Computed values

Formula; Symmetry; System; Method; Remark; Result
α-Al2O3; R-3c; Ga on Al's site next to N on O's site, charge +2, spin 1/2, about C1 symmetry, nucleus: O with 1 N at 1.44 Å and 3 Al at 1.87 to 2.15 Å, 1.44 Å from the atom with the most spin; PBEsol on HSE06 geometries; -; "isotropic part of the ¹⁷O hyperfine tensor -2.58 MHz; electron–nuclear dipolar coupling constant T for ¹⁷O (A∥ = A_iso + 2T) -13.9 MHz; ¹⁷O NQCC -12.4 MHz; Voronoi atomic spin population ρ 0.070 electrons"
La-doped HfO2/SiO2 bilayer on the Si(001) substrate; -; "Si dangling bond (backed by two Si and one O) with B in place of the Si (charge 0; 1.0 Å into the Si from the Si/SiO2 interface at the channel's lower face; nearest its centre are B at 0.0 Å, O at 1.4 Å and Si at 2.1 Å) in a stack"; PBEsol on HSE06 geometries; "atoms' shifts narrowly missed their lab check; one small model of the interface"; defect-induced O 1s core-level binding-energy shift without final-state effects, for an individual atom 4.2 Å from the defect centre 0.01 eV
amorphous SiO2 with 2.1 OSiMe3 and 2.1 OH per nm²; -; band of the antisymmetric Si-O stretch of OH bonded to Si (one mode per cell), 1.5 nm² cell; PBEsol; "not checked against measurements; one small patch, and a learned potential made the glass"; infrared intensity I⊥ (per cell, field perpendicular to the surface plane) 8.6 km/mol
Ge; -; substitutional C impurity adjacent to a substitutional Bi impurity, at the measured lattice, charge 0, spin 1/2, about C3v symmetry, nucleus: Ge with 4 Ge at 2.45 to 2.46 Å, 5.88 Å from the atom with the most spin, mean of 3 alike; HSE06; the isotropic part lacks core polarization; "⁷³Ge isotropic HF parameter a -7.42 MHz; ⁷³Ge anisotropic hf coupling A_aniso (A∥ = A_iso + 2A_aniso) -0.40 MHz"
B-Nb2O5; -; Ba substituting for Nb; DD-RSH-CAM; -; "0–0 transition energy for hole capture starting from charge state -1 2.43 eV; reorganisation energy λ for hole capture by a centre of charge -1 1.48 eV; average phonon energy for hole capture in charge state -1 80 meV; lower bound on the Huang–Rhys factor S for hole capture in charge state -1 18.5; classical barrier for nonradiative hole capture in charge state -1 0.15 eV; emission peak energy for radiative hole capture in charge state -1 0.95 eV"
the reaction SiH2Cl2* → SiHCl2* + H* on Si-terminated Mo3Si(110) precovered with 3.7 N(CH3)2 per nm²; -; 1.35 nm² cell; optB88-vdW//rev-vdW-DF2; "not checked against measurements; the layer rearranges into a higher form than its reference, and a lower one may exist; the search may have missed a lower arrangement of the layer"; ΔEr (each adsorbed species calculated separately) 0.24 eV
a Si dangling bond (backed by two Si and one O) near the interface of SiO2 on Si0.75Ge0.25(001) strained to Si; -; 0.7 Å into the Si0.75Ge0.25 from interface 2, total charge 0, reaction: Si• + H2 → Si-H + H; LC-ωPBE; "one path at one site in one model; the same calculation in HSE06 missed its lab check"; energy of the separated products relative to the separated reactants 1.09 eV
clean (100)-oriented tungsten surface; -; one impact of a neutral 25 eV He atom, θ = 0° from the surface normal, impact parameter b = 1.45 Å (W, top layer) and 1.35 Å (W, depth 1.5 Å), T_slab = 0 K, depth = 0 at the topmost host atom, negative above; r2SCAN molecular dynamics; "the total energy wasn't well conserved; one trajectory, not a mean"; "potential energy gained by the system at time 12.1 fs 6.64 eV; potential energy gained by the system at time 14.4 fs 8.52 eV; potential energy gained by the system at time 25.6 fs 19.35 eV; potential energy gained by the system at time 56.6 fs 12.57 eV; potential energy gained by the system at time 134.8 fs 12.86 eV; potential energy gained by the system at time 258.9 fs 13.36 eV"
a shorted capacitor of polar (Pca21) Hf0.5Zr0.5O2 (111) between Pt(111) electrodes; -; 6 cation planes thick, ordered alloy, fcc Pt strained to fit the film, abrupt single-domain model, polarization counted from cubic fluorite, polarized from bottom to top, with one O vacancy just under cation plane 6 from the bottom (by its place in the cubic fluorite), on a site that is fourfold in the bulk, one per 45 Å², neutral cell; RPBE on r2SCAN+rVV10 geometries; "not checked against measurements; an electrode reconstructed; includes a slide or shear of the stack; includes the electrode's rearranging"; VFE (uncorrected, relative to O2 at 0 K) 4.24 eV
a free-standing (101) film of 8 cation layers cut from tetragonal (P42/nmc) ZrO2; -; indexed on a 3.6 × 3.6 × 5.2 Å cell, with 4 × (O replaced by 2 F) on each face per 45 Å² cell; r2SCAN+rVV10; "not checked against measurements; it may have no barrier to the lower form; only metastable; the k-mesh can miss a band edge"; "surface ionization potential on the side where the vacuum level lies lower 8.29 eV; electron affinity of the surface with the lower vacuum level 4.03 eV"
non-crystalline Ga-Zn oxide of metal composition Ga:Zn = 1:5; -; "Ga atom (bonded to 4 O; 3.83 Å from the defect) at an O vacancy with one H 2.8 Å away (charge -1; as H on metal; the missing O was bonded to 1 Ga and 2 Zn; the metals nearest to the vacant site are Zn at 1.5 Å, Ga at 1.6 Å, Zn at 1.9 Å, Zn at 3.2 Å and Zn at 3.5 Å)"; r²SCAN; "not checked against measurements; a learned potential made the glass; metals trap two of the electrons, and in HSE06 such forms are almost never as stable as charge +1; without the cell's charged background, about 0.2 eV higher per unit of positive charge; with the core hole its sign may differ"; "initial-state contribution to the Ga 1s binding energy shift from the average over Ga atoms in the defect-free film -0.16 eV; initial-state Ga 1s core-level shift (CLS) from the same atom's binding energy in the pristine structure -0.10 eV"
reaction Ni(dmap)2* → Ni(CH3N(CH3)CH2C(CH3)O)(dmap)* + H* on Al-terminated NiAl(100); -; dmap: 1-dimethylamino-2-propoxide; harmonic transition-state theory on rev-vdW-DF2; "this method missed its lab check on barriers; a bond is so stretched that an adsorbate may be little more than its pieces; the barrier may be too low, as DFT didn't follow the whole path"; "log10(k1/s⁻¹), forward step, T = 200 °C 2.6; log10(k1/s⁻¹), forward step, T = 300 °C 4.5; log10(k1/s⁻¹), forward step, T = 400 °C 5.8"
bare NiSi(010), in the setting Pnma, whose b is the shortest axis; -; C atom (bonded to H and 2 C, and to Ni of the surface) of intact adsorbed pyrrole, coverage 0.89 per nm²; r2SCAN on r2SCAN+rVV10 geometries; "the thin slab distorts; the surface is metastable, as it has a lower form"; "ground-state q_Bader(C) -0.05 e; QTAIM charge of C in the presence of the core hole, including the hole's charge -1.20 e; Bader electron gain ΔN of the adsorbate in response to core ionization (overestimates the transferred charge) 0.81"
CH3C(C)CH2* → CH2C(C)CH2* + H* step on Al-terminated D0₂₃-ZrAl3(110); -; -; r2SCAN+rVV10//rev-vdW-DF2; the same calculation in rev-vdW-DF2 missed its lab check; Ea from the adsorbed reactant 1.13 eV
Be+Ti co-substituted GaN in the zinc blende structure (cation site fractions: Be 16.7%, Ti 16.7%); -; unstressed, disorder represented by a single Ga32Be8Ti8N48 quasirandom cell; PBEsol; not checked against measurements; lattice constant a 4.428 Å
amorphous In-Ga oxide (In:Ga = 1:1); -; "O atom (bonded to 1 In and 2 Ga; 2.31 Å from the defect) at an O vacancy (charge 0; the missing O was bonded to 2 In and 2 Ga; nearest metals Ga at 1.3 Å, In at 1.9 Å, In at 2.2 Å, Ga at 2.6 Å and Ga at 3.6 Å)"; r²SCAN; "such values missed their lab check; a learned potential made the glass"; "¹⁷O C_Q 5.46 MHz; EFG asymmetry parameter η 0.16"
non-crystalline In-Zn oxide of metal composition In:Zn = 1:3; -; "O atom (bonded to 3 In and 1 Zn; 3.82 Å from the defect) at an O vacancy holding one H (charge -1; as H on metal; the missing O was bonded to 1 In and 3 Zn; nearest metals Zn at 1.9 Å, Zn at 2.1 Å, Zn at 2.1 Å, In at 2.2 Å and Zn at 3.1 Å)"; HSE06 on r2SCAN geometries; "such values missed their lab check; a learned potential made the glass; it may ionize in a larger cell; metals trap two of the electrons, and in HSE06 such forms are almost never as stable as charge +1"; ¹⁷O C_Q 4.27 MHz
fivefold site on the (01-12) surface of GaF3; -; top Ga atom (originally bonded to 5 F) carrying 1 THF, lateral cell area of 2.01 nm²; r2SCAN+rVV10; -; "Bader atomic charge of Ga 2.23 e; total Bader charge of the ligands 0.15 e; displacement of the Ga atom away from the surface 0.29 Å; length of the shortest bond between Ga and a surface atom 1.88 Å; no. of Ga-surface bonds left 5"
wet-etch step in which HF in water breaks the W-O bond of the WO3 cluster model WO2(OH)-OWO2OH; -; 1 M etchant, 3 more waters treated explicitly, bond from the metal to the incoming group forms first; ωB97M-V/SMD//B3LYP-D4; "this method missed its lab check; the metal has fewer neighbors than in many solids, so may react far more easily than its film; the metal may hold too few waters; ωB97M-V's barriers on metals are below measured ones; forms with a further bridge, which can be much lower, were left out"; "gas-phase electronic contribution to the activation free energy at 25 °C -53.5 kJ/mol; implicit-solvent correction to the activation free energy at 25 °C 127.8 kJ/mol; ZPE part of the Gibbs barrier (25 °C) -16.3 kJ/mol; thermal enthalpy contribution to the Gibbs free energy of activation at 25 °C -2.0 kJ/mol"
the transition state of the gas-phase silylation Ni(Me-amd)2 + SiH4 → Ni(Me-amd)(SiH3) + HMe-amd; -; "triplet path; HMe-amd: N,N'-dimethylacetamidine, Me-amd: N,N'-dimethylacetamidinate"; ωB97X-D3(BJ); -; "absolute frequency of the imaginary mode 1289 1/cm; Ni–H bond length (additional bond between the reactants) 1.77 Å; Ni-H Mayer bond order (extra bond between the reactants) 0.23; Hirshfeld fragment charge (first reactant) 0.08 e; net spin population on the first reactant fragment 1.88"
SiO2/4H-SiC structure with polar interfaces; -; "Si vacancy (charge -2; 5.8 Å into the 4H-SiC from the interface at the Si face (0001) of 4H-SiC; nearest its centre are C at 1.9 Å, C at 1.9 Å and C at 2.1 Å) in a stack"; PBEsol on HSE06 geometries; "atoms' shifts narrowly missed their lab check; one small model of the interface"; "defect-induced chemical shift of the silicon 2p binding energy (initial state, one atom, highest value among 3 environments at 2.9 Å from the defect centre) -0.53 eV; defect-induced ΔEB(Si 2p) (initial state, averaged over 2 atoms 3.0 Å from the defect center) -1.21 eV; defect-induced chemical shift of the silicon 2p binding energy (initial state, one atom, lower-valued of 2 environments at 3.1 Å from the defect centre) -1.20 eV; change in Si 2p binding energy on introducing the defect (initial-state model, 2-atom average for the higher-valued of 2 kinds of site 3.1 Å from the defect centre) -0.65 eV; defect-induced ΔEB(Si 2p) (initial state, averaged over 2 atoms 3.3 Å from the defect center) -0.84 eV; defect-induced C 1s core-level binding-energy shift without final-state effects, for an individual atom 3.5 Å from the defect centre -0.89 eV"
Mo(PF3)6/SiH4/H2 thermal ALD of MoSi2 on Si-terminated hexagonal MoSi2(10-11); -; doses: 10 Pa for 2 s then 100 Pa for 10 s then 100 Pa for 10 s, with 5 s purges; a mean-field microkinetic model on optB88-vdW//rev-vdW-DF2 (worse than guessing on published processes); "this model missed its lab check; no growth of MoSi2; that may be false, as this functional puts deposition too far uphill"; "net Mo growth per cycle at 400 °C 0.00 atoms/nm²; net Si growth per cycle at 400 °C 0.00 atoms/nm²"
ordered Hf0.5Zr0.5O2; Pc, monoclinic; N substituting for O, at an O site coordinated by 2 Hf and 2 Zr (mean distance 2.19 Å), magnetic moment 1 μB in charge state +4 and 0 μB in charge state +3; HSE06; "it has rearranged away from the named sites; one charge is never the lowest (negative U); the host also self-traps holes; such energies were too low in their lab check"; E_opt (vertical), hole photoionization to the valence band from charge +4 2.61 eV
Pt2Si; I4/mmm; in shear on (011) along [11-1], other stresses relaxed; r²SCAN; -; "Cauchy shear stress at 1.4% shear strain 0.97 GPa; Cauchy shear stress at 2.4% shear strain 1.74 GPa; Cauchy shear stress at 3% shear strain 2.14 GPa; Cauchy shear stress at 3.5% shear strain 2.53 GPa; Cauchy shear stress at 4.4% shear strain 3.14 GPa; Cauchy shear stress at 5.2% shear strain 3.54 GPa"